First-principles data

1. gas-phase dissociative ionization e⁻ + ZnEt2(NHMe2) → ZnEt2 + HNMe2⁺ + 2 e⁻: B2GP-PLYP-D3(BJ)//ωB97X-D3(BJ) (remark: not checked against measurements) thermochemical threshold Eth(0 K) 8.62 eV
2. an isolated pair of neutral Ta and Os atoms, lowest electronic state found: scalar-relativistic r2SCAN E(HOMO) at a distance of 1.6 Å -3.78 eV, E(HOMO) at a distance of 1.8 Å -4.01 eV, E(HOMO) at a distance of 2 Å -4.28 eV